GdLa$_{2}$O$_{3}$ (space group #164) was studied in SevenNet-l3i5 (machine-learned potential), where its enthalpy of formation equals -2.8 eV per atom. Within HSE06, InAl3P2Sb2 (space group Cmm2) is found to have a computed largest gap near E$_{F}$ of 1.113 eV and a computed electronic gap between occupied and empty levels of 1.113 eV. The (110) face of orthorhombic Ti$_{3}$Sn (5.0 Å film) was studied in HSE06, where its work function φ equals 4.4 eV. A substitutional Zr atom in fcc iridium (space group #225) (1 in 27) was studied in PBEsol, where its D(E) averaged from about 0.4 eV below to about 0.4 eV above E$_{F}$ equals 0.892 states/eV per atom. A Sb-on-S substitution (site 2 of 3) in PtTa$_{2}$S$_{6}$ (space group #12) (1 in 18) was studied in BEEF-vdW, where its D(E) averaged from about 0.4 eV below to about 0.4 eV above E$_{F}$ equals 0.225 states/eV per atom. Hf$_{2}$Bi (space group #139) was studied in PET-OMat-S (machine-learned potential), where its cell volume per atom equals 24 Å³/atom. Within HSE06+D3(BJ), a Rh-on-Sn substitution in 2H-tin disulfide (1 in 9) (remark: doubtful: the cells may be in different spin or electronic states, so their differences needn't come from the stated change) is found to have a computed largest gap near E$_{F}$ of 2.048 eV. Experiment gives undoped SnS2 (P-3m1) a band gap of 2.2 eV (298 K, direct). Ba$_{3}$CoC$_{4}$ (space group #2) was studied in PBEsol+DMFT, where its largest long-lived d-shell local moment in the paramagnetic state equals 0.484 μ_B, its maximum short-time (τ = 0) d-shell moment equals 1.369 μ_B and its mass enhancement factor equals 1.541. A neutral Zr-on-Sb antisite defect in Sc$_{3}$ZrSb$_{2}$ (space group #115) (24-atom cell, from the pure elements) was studied in LDA (remark: doubtful: it includes the strain energy of another functional's geometry), where its ΔE$_{f}$ equals 3.7 eV. The (11-20) face of ordered Cd$_{0.8}$Hg$_{0.2}$Se (space group #160) (6.5 Å film) was studied in MACE-MPA-0+D3(BJ) (machine-learned potential), where its specific surface energy equals 0.4 J m-2. Ba$_{2}$Mg$_{6}$Ge$_{3}$ (space group #189) was studied in LAK, where its enthalpy of formation equals -0.3 eV per atom. The (010) face of Hg$_{3}$SeTe$_{2}$ (space group #44) (13.6 Å film) was studied in r²SCAN+D3(BJ)-ATM+SOC (remark: doubtful: it includes the strain energy of another functional's geometry), where its specific surface energy equals 0.2 J m-2.